{"compound": "tetragonal rubidium palladium hydride Rb2PdH4(1 0 0) surface", "space_group": "P42/mnm", "system": "5.8 Å thick", "method": "PET-OMAD-S (machine-learned potential)", "surface formation energy [J m⁻²]": 0.19}
{"compound": "tetragonal intermetallic Nb4Mo(1 1 0) surface", "space_group": "I4/m", "system": "15.4 Å thick", "method": "HSE12", "remark": "doubtful: it includes the strain energy of another functional's geometry", "surface formation energy [J m⁻²]": 2.55}
{"compound": "orthorhombic intermetallic PtAg(0 1 0) surface", "space_group": "Pmmn", "system": "7.1 Å thick", "method": "PET-OMAD-S (machine-learned potential)", "surface formation energy [J m⁻²]": 1.29}
{"compound": "tetragonal Na3BrI2(1 1 0) surface", "space_group": "I4/mmm", "system": "12.6 Å thick", "method": "HSE06", "surface formation energy [J m⁻²]": 0.09}